| compound | symmetry | case | functional | remark | result |
|---|---|---|---|---|---|
| gas-phase dissociation SiMe2(OSiMe3)2 → CH3Si(O)(CH3)OSi(CH3)3 + SiMe3 | - | parent molecule: octamethyltrisiloxane | B2GP-PLYP-D3(BJ)//ωB97X-D3(BJ) | not checked against measurements | D_0 5.96 eV |
| monoclinic (P21/c) ZrO2 with Ca on 6.25% of the cation sites and compensating vacancies on 3.12% of the O sites | - | stress-free, one quasi-random Zr30Ca2O62 cell | r2SCAN+rVV10 | not checked against measurements | bulk modulus (Voigt–Reuss–Hill average) 197 GPa; G$_{VRH}$ 85 GPa |
| N,N'-di-tert-butylacetamidine adsorbed on bare Cu(111) | - | molecular adsorbate, areal density 0.67 nm⁻² | r2SCAN+rVV10 | - | total Bader charge summed over the adsorbate atoms, net of nuclear charge 0.02 e; adsorption-induced work function change -1.17 eV |
| P42/nmc-phase Hf$_{0.75}$Zr$_{0.25}$O$_{2}$ with 3.12% O-site vacancies left uncompensated | - | fully relaxed Hf$_{24}$Zr$_{8}$O$_{62}$ supercell, one special quasi-random structure | HSE06 | not checked against measurements | tr(ε$_{∞}$)/3 4.89 |
| reaction iPr-amd* → CH3CH(CH2)NC(CH3)NCH(CH3)CH3* + H* on Al/Ni-terminated NiAl(110) | - | iPr-amd: N,N'-diisopropylacetamidinate | harmonic transition-state theory on rev-vdW-DF2 | this method missed its lab check on barriers | log10 of the rate constant of the forward reaction in s⁻¹ at 200 °C 1.0; log10 of the rate constant of the forward reaction in s⁻¹ at 300 °C 3.0; log10 of the rate constant of the forward reaction in s⁻¹ at 400 °C 4.4; log10 of the reverse rate constant in s⁻¹ at 300 °C, per site at unit coverages 6.0 |
| gas-phase reaction Mo(CO)5(NCMe) → Mo(CO)4(NCMe) + CO | - | NCMe: acetonitrile | a collision-limit estimate on CCSD(T)//PBE0-D3(BJ) | not checked against measurements | log10 of an upper bound on the high-pressure rate constant in s⁻¹ at 200 °C 2.6; log10 of an upper bound on the high-pressure rate constant in s⁻¹ at 300 °C 5.4; log10 of an upper bound on the high-pressure rate constant in s⁻¹ at 400 °C 7.4 |
| gas-phase dissociation SiMe(CF3) → Si(CF3) + CH3 | - | - | r2SCAN-D4//ωB97X-D3(BJ) | not checked against measurements | D_0 3.05 eV |
| gas-phase dissociation HfCl3(NHMe)⁻ → HfCl3 + NHMe⁻ | - | - | ωB97M-V//ωB97X-D3(BJ) | not checked against measurements | ΔE$_{diss}$(0 K) 4.67 eV |
| gas-phase reaction Se(OtBu)2 → Se(OH)(OtBu) + Me2C=CH2 | - | - | r2SCAN-D4//PBE0-D3(BJ) | not checked against measurements | molar enthalpy of reaction, Δ_rH_m, at 298 K 75.7 kJ mol⁻¹ |
| free pair of neutral sulfur and chromium atoms | - | lowest electronic state found, unrestricted calculation | scalar-relativistic CCSD(T) | unlike r2SCAN's | net number of unpaired electrons at 0.4 Å 0.00; net number of unpaired electrons at 0.8 Å 2; net number of unpaired electrons at 0.9 Å 0.00; net number of unpaired electrons at 1 Å 4; net number of unpaired electrons at 1.2 Å 2; net number of unpaired electrons at 1.4 Å 2 |
| CuAl$_{2}$ intermetallic | I4/mcm | Cu-on-Al antisite | LAK + defect scattering theory | not checked against measurements | Tr(Δρ$_{0}$)/(3c) (c → 0) 2.71 μΩ cm per at.% |
| bare W(110) | - | inhibitor layer of hexanethiol (bound by HexSH → C6H13S* + ½ H2), 1.48 nm² cell | r2SCAN+rVV10 | this method missed its lab check on layers' densities and losses | saturation density of molecules, until sites are exhausted or further molecules bind over 2.0 eV more weakly than the first 6.1 molecules per nm² |
| rutile TiO2 | P42/mnm | B on Ti's site, with the pure elements as reservoirs | rev-vdW-DF2 with HSE06 band edges | not checked against measurements | formation energy with the Fermi level at midgap 3.94 eV; q minimizing the formation energy E$_{f}$(q) at E$_{F}$ = E$_{g}$/2 above the VBM -1 e |
| Sc(CH3)Cp2 adsorbed on Al/Sc-terminated Al3Sc(111) | - | - | rev-vdW-DF2 | some starts fell apart, so it may be short-lived | maximum Sc–H bond distance in the adsorbate 2.26 Å; maximum C-C bond length within the adsorbate 1.43 Å |
| indium gallium oxide (amorphous, 1 In per 1 Ga) | - | O atom (neighbours Ga at 1.92 Å (which has 5 O), In at 2.15 Å (6 O), In at 2.22 Å (6 O), In at 2.28 Å (6 O)), undefected host, quenched structure no. 1, broadening width 1 eV, energies corrected to reproduce the experimental peak in ZnO | r2SCAN with a full core hole | such values missed their lab check; a learned potential made the glass | O K-edge absorption threshold (taken at a cross-section of 0.25 Mb) 531.79 eV; O K-edge absorption centroid position in the 528–548 eV window 538.52 eV; 1st peak energy in O K-XANES (of 3 peaks) 533.7 eV; O K-edge NEXAFS peak energy (2nd peak out of 3) 536.2 eV; O K-edge photoabsorption peak location (no. 3 of 3) 539.7 eV |
| gas-phase dissociation In(NMe2)2 → In(NMe2) + NMe2 | - | - | CCSD(T)//ωB97X-D3(BJ) | not checked against measurements | D_0 0.64 eV |
| polar o-HfO$_{2}$ with 6.25% of the cations replaced by Ti | - | Hf$_{30}$Ti$_{2}$O$_{64}$ SQS supercell, one configuration, matched to the polar phase's (111) plane at -3% biaxial strain, own lowest-energy orientation | r2SCAN+rVV10 | not checked against measurements | shortest lattice parameter of the pseudocubic cell 4.954 Å; intermediate-length cell edge in the pseudocubic setting 4.969 Å; longest pseudocubic lattice parameter 5.151 Å |
| C in the asymmetric 52.2° Σ75 (3 $\bar{4}$ 0)/(2 $\bar{1}$1 10) boundary of a bcc Mo bicrystal | - | lowest arrangement found, 2.69 solute atoms per nm² | RPBE | not checked against measurements | per-solute average segregation energy vs. the ground-state site in bulk Mo, negative if bound -1.95 eV |
| amorphous Si$_{3}$N$_{4}$ functionalized with fluorine at 4.3 atoms/nm² and NH at 4.3 groups/nm² | - | reaction Hf(NMe2)4 → Hf(NMe2)3* + NMe2* (opening one of the surface's Si-N bonds; Hf(NMe2)4 = tetrakis(dimethylamido)hafnium), 1.16 nm² surface unit cell | ωB97M-V//r2SCAN+rVV10 | not checked against measurements; its edge-sharing tetrahedra may be unusually reactive; one patch of a glass that a learned potential made; the slab has a lower form | reaction energy from the separated reactants to the adsorbed products -1.53 eV |
| Hf$_{0.5}$Zr$_{0.5}$O$_{2}$ in the monoclinic P21/c phase with cation-site fractions of 6.25% La and 6.25% Ga and a compensating O-site vacancy fraction of 3.12% | - | fully relaxed Hf$_{14}$Zr$_{14}$La$_{2}$Ga$_{2}$O$_{62}$ supercell, one special quasi-random structure | r2SCAN+rVV10 | - | effective coordination number of La 6.9; average bond length of La 2.406 Å; effective coordination number of Hf 6.5; average bond length of Hf 2.120 Å; effective coordination number of Zr 6.6; average bond length of Zr 2.139 Å |
| clean (010)-oriented NiSi surface (Pnma convention, b shorter than a and c) | - | Si atom (bonded to 2 H and 2 Cl, and to Si of the surface) of intact adsorbed SiH2Cl2, adsorbed at an areal density of 0.89/nm² | PBEsol ΔSCF on r2SCAN+rVV10 geometries | its lab check passed, but had no case like this; the thin slab distorts; the surface is metastable, as it has a lower form; at best metastable, as a reacted form is lower | E$_{B}$(Si 2p3/2) (E$_{F}$ = 0, calibrated to one experimental line) 100.60 eV; Si 2p3/2 core-level shift with respect to the substrate line 0.84 eV |
| the gas-phase dissociation ZrH2F → ZrHF + H | - | - | r2SCAN-D4//ωB97X-D3(BJ) | not checked against measurements | D_0 3.04 eV |
| the gas-phase reaction Ru(EtCp)2 + C6H5OH → Ru(OC6H5)(EtCp) + EtCpH | - | second reactant: a molecular model of a phenolic hydroxyl; surface modeled: an oxidised carbon mask, or a resist; EtCpH: 1-ethylcyclopentadiene | PBE0-D3(BJ)//ωB97X-D3(BJ) | not checked against measurements; the new group bends back onto the metal, which a surface may not allow | H(products) − H(reactants) at 298 K 224.8 kJ mol⁻¹ |
| interstitial H near the interface of HfO2/SiO2 on Si0.75Ge0.25(001) strained to Si | - | 0.4 Å into the Si0.75Ge0.25 from interface 4, the lower (001) face of Si0.75Ge0.25 against SiO2, bonded to 2 Si at charge +1, bonded to 1 Si at charge -1 | HISS | one site in one model; the same calculation in HSE06 missed its lab check | +1/-1 CTL relative to the Si$_{0.75}$Ge$_{0.25}$ VBM 0.65 eV |
| gas-phase reaction HMe-amd → CH3NC(CH3)NH + CH3 | - | HMe-amd: N,N'-dimethylacetamidine | CCSD(T)//PBE0-D3(BJ) | not checked against measurements | 298 K enthalpy of reaction 325.4 kJ mol⁻¹ |
| a-In$_{2}$O$_{3}$ | - | O atom (bonded to 4 In; 3.02 Å from the defect) at an O vacancy holding one H (charge +1; as H on metal; the missing O was bonded to 3 In; nearest metals In at 1.9 Å, In at 2.0 Å, In at 2.9 Å, In at 3.6 Å and In at 3.7 Å) | r2SCAN | not checked against measurements; a learned potential made the glass; without the cell's charged background, about 0.2 eV higher per unit of positive charge; with the core hole its sign may differ | initial-state contribution to the O 1s binding energy shift from the average over O atoms in the defect-free film 0.01 eV; defect-induced initial-state shift in the O 1s binding energy of the same atom 0.04 eV |
| gaseous BMeI | - | name: iodo(methyl)boron | ωB97M-V without VV10//ωB97X-D3(BJ) | - | dipole moment μ 1.40 D |
| amorphous phase of In-Ga-Zn-O with 3:1:1 cation stoichiometry | - | O atom (bonded to 3 In and 1 Ga; 2.98 Å from the defect) at an O vacancy (charge 0; the missing O was bonded to 3 In; nearest metals In at 1.7 Å, In at 1.8 Å, In at 2.2 Å, In at 3.2 Å and Ga at 3.6 Å) | r2SCAN | not checked against measurements; a learned potential made the glass; with the core hole its sign may differ | initial-state contribution to the O 1s binding energy shift from the average over O atoms in the defect-free film 0.51 eV; defect-induced initial-state shift in the O 1s binding energy of the same atom 0.10 eV |
| the Σ7 (321)[-111] symmetric tilt grain boundary in CsCl-type RhAl | - | - | r2SCAN | - | radius of the largest empty sphere, measured to the nearest atom center 2.08 Å |
| rock-salt MgO | - | Ni substituting for Mg, dopant-favourable growth limit, (Δμ_Ni, Δμ_Mg) = (-1.44, -4.85) eV with respect to the elements | r2SCAN with HSE06 band edges | not checked against measurements | energy of formation for net charge +2 with the electron chemical potential at the VBM -2.53 eV; energy of formation for net charge +1 with the electron chemical potential at the VBM -1.42 eV; energy of formation for net charge 0 with the electron chemical potential at the VBM 0.08 eV; energy of formation for net charge -1 with the electron chemical potential at the VBM 5.72 eV |
| cobalt silicide CoSi$_{2}$ | - | {100}-microfaceted close-packed step (A step) on the (111) surface, fluorite structure, unreconstructed, full Si-Co-Si trilayer termination, single-layer step on vicinal (112), terrace width 8.7 Å, most stable edge in PBEsol at midpoint chemical potentials, lowest-coordinated edge atom 5-fold Si, 1 excess Si per period relative to bulk and terraces | RPBE on rescaled PBEsol geometries | such dipoles came out smaller than the few measured ones | dipole moment per step-edge period μ$_{step}$ (positive for a work function decrease) 0.252 D |
| OH/NbSi$_{2}$(10$\bar{1}$2) adlayer system with Si termination | - | 1.53 nm² surface supercell | rev-vdW-DF2 | the surface itself rearranges; at best metastable in rev-vdW-DF2; lies above a mixture of thinner and denser layers in rev-vdW-DF2; may be far too high, as forms that rebuild the surface were set aside | work function of the adsorbate-covered surface at 15.6 per nm² 3.54 eV; average QTAIM (Bader) charge per adsorbate at 15.6 nm⁻² -0.80 e |